Crystal, Symmetry, Case, Functional, Remark, Result
Si, -, "Au–Cr defect pair (Au_Si–Cr_i), charge 0, spin 3/2, about C3v symmetry, nucleus: Si with 4 Si at 2.36 Å, 6.07 Å from the atom with the most spin, mean of 6 alike", PBEsol on HSE06 geometries, may be spin-contaminated; sensitive to the k-mesh, net unpaired spin inside the atomic Voronoi polyhedron -0.014 electrons
m-ZrO2, -, "Rh dopant on a Zr site (Rh_Zr), charge +2, spin 3/2, about C1 symmetry, nucleus: Rh with 6 O at 1.83 to 2.13 Å, part of the defect and with the most spin", r2SCAN on HSE06 geometries, "a lower, rearranged state exists", net unpaired spin inside the atomic Voronoi polyhedron 1.109 electrons
HfSiO4, I41/amd, "Al on Si's site next to F on O's site, charge -1, spin 1/2, about Cs symmetry, nucleus: Hf with 7 O at 2.14 to 2.32 Å and 1 F at 2.23 Å, with the most spin", PBEsol on HSE06 geometries, this charge is never the stable one, net unpaired spin inside the atomic Voronoi polyhedron 0.448 electrons
ZrSiO4, I41/amd, "vacancy of O next to interstitial H, charge 0, spin 1/2, about Cs symmetry, nucleus: Zr with 7 O at 2.09 to 2.30 Å and 1 H at 2.36 Å, 3.76 Å from the atom with the most spin", r2SCAN on HSE06 geometries, this charge is never the stable one, net unpaired spin inside the atomic Voronoi polyhedron 0.164 electrons
zinc-blende SiGe, F-43m, "Cd on Si's site, an ordered alloy, charge -1, spin 1/2, about Cs symmetry, nucleus: Si with 4 Ge at 2.39 to 2.41 Å, 6.2 Å from the atom with the most spin, mean of 2 alike", DD-PBE0 on HSE06 geometries, sensitive to the k-mesh, net unpaired spin inside the atomic Voronoi polyhedron 0.026 electrons
4H-SiC, -, "Be–F defect pair (Be_Si–F_i), 4H polytype, charge 0, spin 1/2, on the hexagonal site of Si, about Cs symmetry, nucleus: Si with 4 C at 1.85 to 1.91 Å, 1.85 Å from the atom with the most spin, mean of 2 alike", r2SCAN on HSE06 geometries, -, net unpaired spin inside the atomic Voronoi polyhedron 0.001 electrons
alpha-quartz SiO2, P3221, "Hf on Si's site next to Mg on Si's site, charge -1, spin 1/2, about C1 symmetry, nucleus: Hf with 5 O at 1.92 to 2.39 Å, part of the defect, 2.01 Å from the atom with the most spin", HSE06, "HSE06, which gave the structure, may spread the hole too far", net unpaired spin inside the atomic Voronoi polyhedron -0.003 electrons; integrated s spin density inside the atomic PAW sphere -0.001 electrons; N_p↑ − N_p↓ in the atom's PAW sphere 0.002 electrons; d-projected spin magnetization within the atom's PAW sphere -0.011 electrons
monoclinic HfO2, "P2_1/c, no. 14", "In–S defect pair (In_Hf–S_O), charge 0, spin 1/2, on the O site with 3 Hf at a mean 2.08 Å, about C1 symmetry, nucleus: Hf with 6 O at 2.07 to 2.19 Å and 1 S at 2.46 Å, 2.46 Å from the atom with the most spin", PBEsol on HSE06 geometries, this charge is never the stable one, net unpaired spin inside the atomic Voronoi polyhedron 0.003 electrons